Computed values

| formula | case | functional | result |
|---|---|---|---|
| the product complex of the gas-phase abstraction RhCl3 + GeH3 → RhCl2 + GeH3Cl | doublet | ωB97X-D3(BJ) | Rh-Cl distance (bond that the reaction breaks) 2.48 Å; Rh-Cl Mayer bond order (bond that the reaction breaks) 0.44; Ge-Cl distance (bond that the reaction forms) 2.20 Å; Ge-Cl Mayer bond order (bond that the reaction forms) 0.82 |
| gas-phase ligand exchange between Rh(hfac)(CO)₂ and Al(CH₃)₂Cl yielding RhCl(CO)₂ and Al(hfac)(CH₃)₂ | hfac: hexafluoroacetylacetonate | ωB97X-D3(BJ) | Rh-Cl distance (new bond in the first product) 2.24 Å; Rh-Cl Mayer bond order (new bond in the first product) 0.84; Hirshfeld charge on the Rh in the first product 0.27 e; Al-O distance (new bond in the second product) 1.88 Å; Al-O Mayer bond order (new bond in the second product) 1.23; Hirshfeld charge on the Al in the second product 0.52 e |
| pre-reactive complex for gas-phase ligand exchange between RhCl₃ and SiH₂Cl₂ to form RhHCl₂ and SiHCl₃ | spin multiplicity 1 | ωB97X-D3(BJ) | Rh-Cl distance (bond that the reaction breaks) 2.22 Å; Rh-Cl Mayer bond order (bond that the reaction breaks) 1.01; Si-H distance (bond that the reaction breaks) 1.59 Å; Si-H Mayer bond order (bond that the reaction breaks) 0.59; Rh-H distance (bond that the reaction forms) 1.72 Å; Rh-H Mayer bond order (bond that the reaction forms) 0.33 |